Relaxed structures from a DFT study of the aqueous cleavage of the Zr-O bond of Zr(OH)3-OZr(OH)3 (a cluster model of ZrO2) by H3PO4; 4 further explicit waters

They can include metastable forms and fragments. Learned potentials proposed many of the starting structures.

The products' complex (17 H, 15 O, 1 P and 2 Zr atoms, singlet), relaxed in B3LYP-D4 in a continuum of water:
35
pbc="F F F"
O -0.016 -1.643 3.438
Zr -0.72 -0.25 2.193
O -2.014 0.57 3.439
O -1.993 -1.427 1.091
O 1.118 -0.581 0.959
Zr -0.111 -1.398 -2.289
O -0.408 -2.237 -4.042
O 0.846 -2.5 -0.874
O -1.081 0.398 -1.94
O 3.312 1.557 -2.916
P 2.127 1.148 -2.099
O 1.587 -0.272 -2.501
O 0.906 2.137 -2.468
O 2.33 1.184 -0.585
O 1.051 2.953 0.862
O -1.096 1.286 0.558
O 0.728 1.38 2.95
O -1.992 -2.176 -1.355
H 1.554 0.124 0.389
H -0.467 2.045 0.564
H -2.643 -1.962 1.572
H -0.123 -3.109 -4.353
H 0.401 -3.275 -0.497
H -2.2 1.397 3.899
H 0.944 2.084 2.274
H -1.977 0.511 -2.294
H 0.437 1.845 3.75
H 0.71 -2.268 3.305
H 1.322 3.877 0.768
H 1.627 2.4 0.256
H -1.108 0.942 -0.384
H -2.038 -1.895 -0.367
H -2.12 -3.138 -1.379
H 0.038 1.68 -2.296
H 1.07 -1.388 0.372

An intermediate (17 H, 15 O, 1 P and 2 Zr atoms, singlet), relaxed in B3LYP-D4 in a continuum of water:
35
pbc="F F F"
O 0.83 -0.133 2.322
Zr -1.136 -1.349 2.09
O -2.764 -2.464 1.812
O 0.252 -2.647 1.286
O -1.389 -0.455 0.11
Zr -0.487 1.17 -0.872
O -1.832 1.396 -2.302
O 0.711 2.836 -1.807
O -1.029 2.35 0.693
O 1.982 -1.853 -0.449
P 1.895 -0.447 -1.155
O 0.627 -0.364 -2.059
O 3.191 -0.196 -1.861
O 1.511 0.642 -0.092
O -1.321 -2.309 -1.909
O -2.013 0.711 2.512
O -1.051 -1.579 4.061
O 3.229 2.45 -2.44
H 0.788 0.631 2.916
H -3.204 -2.685 0.979
H -0.069 -3.509 0.983
H -1.857 1.268 -3.26
H 1.681 2.725 -2.07
H -0.487 3.047 1.091
H 1.252 -2.123 0.223
H -1.678 1.426 1.885
H -0.888 -1.089 4.876
H 1.194 0.201 1.454
H 0.283 3.36 -2.502
H -1.526 -1.2 -0.531
H -1.908 1.051 3.415
H -0.967 -3.156 -1.598
H 3.393 2.586 -3.386
H 3.312 1.47 -2.295
H -0.528 -1.764 -2.12

An intermediate (17 H, 15 O, 1 P and 2 Zr atoms, singlet), relaxed in B3LYP-D4 in a continuum of water:
35
pbc="F F F"
O 1.181 -1.05 3.531
Zr -0.192 -0.186 2.376
O -0.95 1.069 3.733
O -1.642 -1.639 2.254
O 0.562 -1.128 0.547
Zr 0.014 -1.875 -1.421
O -1.027 -2.337 -3.047
O 1.123 -3.515 -1.319
O -1.24 0.15 -1.571
O 2.713 0.94 -0.434
P 1.948 0.896 -1.73
O 1.481 -0.555 -2.086
O 3.021 1.291 -2.867
O 0.746 1.827 -1.831
O -0.114 3.234 0.297
O -1.551 1.03 0.958
O 1.313 1.424 1.755
O -1.703 -2.513 -0.165
H -0.593 0.899 -1.774
H -1.223 1.947 0.793
H -2.511 -1.515 2.662
H -1.826 -2.073 -3.521
H 1.16 -4.316 -1.861
H -1.548 1.825 3.679
H 1.891 1.203 0.961
H -1.946 0.181 -2.235
H 0.875 2.26 1.476
H 1.849 -0.721 4.147
H -0.257 4.177 0.132
H 0.238 2.836 -0.544
H -1.596 0.633 0.054
H -1.761 -2.196 0.807
H -2.6 -2.54 -0.532
H 2.641 1.347 -3.76
H 1.528 -1.011 0.534

An intermediate (17 H, 15 O, 1 P and 2 Zr atoms, singlet), relaxed in B3LYP-D4 in a continuum of water:
35
pbc="F F F"
O 2.499 0.78 2.683
Zr 0.754 -0.143 2.256
O 1.805 -0.229 0.081
O -0.02 -0.021 4.087
O -0.674 -1.167 1.287
Zr -1.832 -1.291 -0.317
O -2.288 -1.249 -2.611
O -2.361 -3.221 -0.389
O -3.589 -0.579 0.346
O -0.662 0.659 -3.407
P -0.377 1.379 -2.109
O 1.083 1.556 -1.734
O -0.938 2.894 -2.192
O -1.161 0.698 -0.943
O 1.51 3.374 0.234
O -0.151 1.66 1.379
O 1.82 -2.124 2.487
O 0.257 -1.992 -1.296
H -0.642 1.392 0.554
H 1.573 0.491 -0.583
H -0.894 -0.34 4.355
H -2.206 -2.082 -3.1
H -2.25 -3.971 -0.988
H 2.773 -0.27 0.109
H 2.788 -2.161 2.565
H -3.8 0.299 0.693
H 1.549 -2.882 1.942
H 3.309 0.998 2.204
H 1.457 2.786 -0.564
H 2.42 3.288 0.555
H 0.489 2.373 1.08
H 0.967 -1.47 -0.85
H 0.351 -1.812 -2.244
H -1.859 2.949 -2.498
H -1.699 -0.574 -3.07

An intermediate (17 H, 15 O, 1 P and 2 Zr atoms, singlet), relaxed in B3LYP-D4 in a continuum of water:
35
pbc="F F F"
O 1.042 2.876 -1.865
Zr -1.51 -1.333 1.322
O -3.422 -1.922 1.267
O -0.565 -2.834 0.299
O -1.528 -0.101 -0.183
Zr -0.456 1.447 -0.867
O -1.825 2.416 -1.961
O -0.158 0.137 -2.806
O -0.596 2.442 0.92
O 2.53 -1.389 0.722
P 2.198 -0.794 -0.635
O 1.203 -1.821 -1.404
O 3.364 -0.563 -1.563
O 1.366 0.507 -0.448
O 0.533 -1.182 2.31
O -1.712 0.633 2.497
O -1.738 -2.197 3.498
O 3.332 1.856 -2.69
H 0.721 3.511 -2.523
H -3.896 -2.529 1.853
H -0.169 -3.603 0.734
H -1.881 2.781 -2.853
H 0.245 -0.721 -2.533
H -0.911 3.353 1.003
H -2.602 -2.212 3.939
H -1.297 1.407 1.999
H -1.077 -2.013 4.185
H 1.918 2.51 -2.203
H -0.962 -0.082 -3.302
H 1.354 -1.27 1.702
H -1.417 0.689 3.419
H 0.693 -0.427 2.897
H 3.337 1.726 -3.65
H 3.364 0.935 -2.299
H 0.524 -2.234 -0.781

An intermediate (17 H, 15 O, 1 P and 2 Zr atoms, singlet), relaxed in B3LYP-D4 in a continuum of water:
35
pbc="F F F"
O 1.589 -1.788 2.095
Zr 0.17 -2.291 0.711
O 0.824 -4.11 0.173
O -1.334 -2.859 1.885
O -0.295 -0.156 0.747
Zr 0.959 1.592 0.456
O 2.632 0.711 -0.279
O 1.654 3.405 0.847
O -0.953 2.495 1.455
O -0.357 1.707 -3.9
P -0.779 1.027 -2.496
O -2.236 1.298 -2.219
O -0.398 -0.432 -2.662
O 0.122 1.73 -1.423
O -2.823 0.974 0.356
O 1.615 0.794 2.485
O -1.392 -2.21 -0.994
O 1.459 -1.559 -1.07
H -1.599 -3.046 -1.439
H 1.459 -4.358 -0.511
H -2.287 -2.956 1.763
H 3.489 0.645 0.167
H 1.399 4.176 1.372
H -1.795 2.072 1.13
H -0.594 2.647 -3.962
H 1.683 -0.218 2.446
H -1.147 -1.549 -1.708
H 2.367 -2.324 2.302
H -1.069 3.455 1.391
H -1.258 0.013 0.67
H 2.451 1.125 2.848
H -2.72 1.099 -0.631
H 0.878 -1.136 -1.759
H 2.048 -0.809 -0.782
H -3.763 0.835 0.535

An intermediate (17 H, 15 O, 1 P and 2 Zr atoms, singlet), relaxed in B3LYP-D4 in a continuum of water:
35
pbc="F F F"
O 0.39 -0.674 3.292
Zr -0.871 0.41 2.186
O -1.914 1.223 3.598
O -2.117 -1.042 1.47
O 0.51 -0.312 0.368
Zr 0.026 -0.919 -1.934
O -0.474 -1.42 -3.73
O 1.241 -2.526 -1.512
O -1.291 0.758 -1.756
O 3 2.567 -2.324
P 1.844 1.905 -1.652
O 1.521 0.477 -2.224
O 0.514 2.755 -1.977
O 1.965 1.75 -0.13
O 1.899 -2.445 1.046
O -1.708 1.696 0.551
O 0.596 2.171 2.061
O -1.629 -1.978 -0.867
H 1.174 0.451 0.221
H -1.432 2.625 0.526
H -3.065 -1.032 1.673
H -0.736 -1.687 -4.617
H 1.254 -3.337 -2.04
H -2.447 1.772 4.183
H 1.222 2.25 2.798
H -2.092 0.774 -2.3
H 1.144 2.179 1.218
H 1.047 -1.309 2.97
H 2.845 -2.27 1.161
H 1.781 -2.659 0.078
H -1.585 1.325 -0.404
H -1.86 -1.629 0.068
H -1.527 -2.94 -0.788
H -0.288 2.161 -1.939
H 1.065 -1.073 0.727

An intermediate (17 H, 15 O, 1 P and 2 Zr atoms, singlet), relaxed in B3LYP-D4 in a continuum of water:
35
pbc="F F F"
O 0.425 -0.858 3.095
Zr -0.69 0.363 1.881
O -1.755 1.293 3.248
O -1.973 -1.084 1.226
O 0.603 -0.539 0.086
Zr -0.006 -0.895 -2.186
O -0.7 -1.081 -4.019
O 1.307 -2.375 -2.178
O -1.713 0.519 -1.721
O 2.934 2.603 -2.344
P 1.911 1.88 -1.532
O 1.192 0.752 -2.362
O 0.758 2.923 -1.146
O 2.406 1.23 -0.23
O 1.358 -2.703 1.357
O -1.097 1.825 0.386
O 1.215 1.715 2.092
O -1.453 -2.17 -1.048
H 1.43 0.064 0.011
H -1.732 2.513 0.636
H -2.879 -1.174 1.555
H -1.291 -0.588 -4.603
H 1.791 -2.829 -1.474
H -2.386 2.024 3.274
H 1.758 1.663 1.252
H -1.553 1.088 -0.888
H 0.997 2.654 2.203
H 1.186 -0.548 3.606
H 1.026 -2.198 2.147
H 0.743 -3.443 1.245
H -1.907 1.135 -2.445
H -1.721 -1.787 -0.138
H -1.162 -3.082 -0.891
H 0.053 2.533 -0.538
H 0.928 -1.425 0.443

The products' complex (17 H, 15 O, 1 P and 2 Zr atoms, singlet), relaxed in B3LYP-D4 in a continuum of water:
35
pbc="F F F"
O 3.146 0.262 1.348
Zr 2.164 1.969 0.984
O 2.316 2.983 2.697
O 0.422 3.341 0.438
O 1.411 1.075 -0.952
Zr -0.743 -1.951 -0.045
O 0.979 -1.504 -1.067
O 0.185 -1.798 1.764
O -1.736 -2.014 -2.164
O -1.069 2.105 -1.313
P -2.122 1.055 -1.018
O -1.546 -0.031 -0.049
O -3.238 1.842 -0.16
O -2.758 0.394 -2.216
O -0.035 -4.048 -0.621
O 3.563 2.976 -0.026
O 0.352 0.854 1.87
O -2.333 -3.006 0.545
H 0.531 1.42 -1.25
H 3.881 2.889 -0.935
H -0.048 3.763 1.174
H 1.389 -1.939 -1.827
H -0.196 -2.181 2.568
H 1.745 3.107 3.465
H 0.449 -0.131 1.994
H -1.109 -2.119 -2.897
H -0.438 0.894 1.295
H 2.76 -0.604 1.542
H -0.667 -4.778 -0.717
H 0.658 -4.18 -1.289
H -2.191 -1.128 -2.318
H -2.754 -3.842 0.308
H -0.272 2.951 -0.178
H -4.019 1.304 0.051
H 1.319 0.071 -0.998

The reactants' complex (17 H, 15 O, 1 P and 2 Zr atoms, singlet), relaxed in B3LYP-D4 in a continuum of water:
35
pbc="F F F"
O 1.349 0.545 2.271
Zr -0.551 0.997 1.633
O -1.038 2.454 2.878
O -1.481 -0.606 2.477
O -0.215 0.029 -0.229
Zr -1.26 -1.428 -1.439
O -0.721 -0.435 -3.09
O -1.87 -3.134 -2.251
O -3.04 -0.491 -1.034
O 2.988 -1.014 -1.157
P 3.08 0.454 -0.849
O 1.905 1.298 -1.301
O 4.435 0.961 -1.545
O 3.37 0.718 0.687
O -1.538 -2.438 0.613
O -2.479 1.527 0.515
O 0.395 2.709 0.361
O 0.794 -2.424 -1.259
H 4.596 1.916 -1.459
H -3.24 1.841 1.026
H -2.309 -0.557 2.977
H -0.105 0.307 -3.165
H -1.899 -4.093 -2.151
H -1.308 3.381 2.913
H 0.822 3.42 0.862
H -3.835 -0.98 -0.777
H 1.073 2.353 -0.28
H 1.64 0.777 3.165
H -1.53 -1.798 1.392
H -0.918 -3.151 0.832
H -2.801 0.78 -0.088
H 0.979 -3.148 -1.877
H 1.63 -1.858 -1.214
H 2.558 0.643 1.308
H 0.522 0.44 -0.747
